Calculated properties

clean GaAs(110), strained by +3.0% in its plane, neutral Si atom on Ga's site, 1.44 nm² cell
functional: r2SCAN+rVV10
remark: this method missed its lab check; includes a rearrangement of the surface
segregation energy from the sixth atomic layer to the third atomic layer (negative if favourable): -0.26 eV

clean AlN(10-10), neutral Y atom on Al's site, 1.23 nm² cell
functional: rev-vdW-DF2//r2SCAN+rVV10
remark: r2SCAN+rVV10 missed its lab check; includes a rearrangement of the surface
segregation energy from the sixth atomic layer to the third atomic layer (negative if favourable): -0.48 eV